Calculated properties

NiO12S2 [P-1]
functional: DFT-HSE06
calculated least direct gap: 0.81 eV